(001) face of silicon (2×1 structure, rest of the surface covered with H), band of the wag of GeH2 bonded to two Si (mixed with the twist of GeH2 bonded to two Si; one mode per cell) at the reacting site before the step Cl* + H* → HCl(g) (with one atom from each of two neighbouring top atoms that aren't dimerised (GeH-Cl and GeH-H); each site atom also has an outer H), slab model with a cell area of 2.4 nm² | DFT-PBEsol | harmonic wavenumber: 559 cm-1
α-quartz SiO2, substitutional carbon on the silicon site neighboring a silicon monovacancy (C_Si–V_Si), charge -4, C1 symmetry, local vibrational mode: the highest of 2, mainly a stretch of O-C | RPBE at r2SCAN's lattice (remark: its lab check passed, but had no case like this; the structure may be metastable in r2SCAN) | harmonic wavenumber: 1735 cm-1